First-principles data

## beta-SiC, vacant carbon site complexed with a vacant silicon site (Va(C)–Va(Si)), 3C polytype, charge +1, spin 3/2, about C3v symmetry
DFT-HSE06 results
remark: such values missed their lab check; a state with opposed spins is lower; not HSE06's ground state; not corrected for spin contamination
spin-spin dipolar zero-field splitting parameter D: 1456 MHz
spin-spin ZFS parameter abs(E_SS): 0.00 MHz